Calculated properties

Task: estimate the PBEsol+SOC result for a neutral Y vacancy in InYAl2N4 (space group P3m1) (under +3% of biaxial strain in the (0001) plane (on the ordered crystal's own axes), 32-atom cell) (remark: doubtful).
Answer: net spin moment of the cell 3.002 μB

Q: What does vdW-DF-cx give for the (010) surface of Ti2Ni2GeSi (space group Pmc21) (21.1 Å film)?
A: The density of states within about 0.2 eV of the Fermi level is 0.541 states/eV per atom.

Q: What does r²SCAN give for manganese at the platinum position (Mn$_{\mathrm{Pt}}$) in PtTiSi (space group Pnma) (site fraction 1/8)?
A: The net spin moment of the cell is 3.063 μB and the largest spin moment on one atom is 3.051 μB.

Q: What does HSE06+D3(BJ) give for ordered Al$_{0.5}$Ga$_{0.5}$Te$_{0.25}$Se$_{0.25}$S$_{0.5}$ (space group Cm)?
A: The calculated band gap is 1.88 eV.

Task: estimate the HSE result for Ti$_2$Hf$_5$C$_7$ (space group P-1).
Answer: density of states within about 0.4 eV of the Fermi level 0.104 states/eV per atom

Task: estimate the HSE result for the (100) face of NaO$_2$Cl (space group C2/c) (11.6 Å thick film).
Answer: electron affinity 1.58 eV

Q: What does r²SCAN give for the (110) face of InSc$_3$Mg (space group Cmcm) (9.1 Å thick film)?
A: The surface energy is 1.35 J/m².

Q: What does GGA-PBEsol give for a (11-20)-oriented film of SrGeF (slab thickness of about 8 Å, indexed in the ordered cell, Ge atoms nearest the surface replaced with Sn)?
A: The electron affinity is 3.27 eV.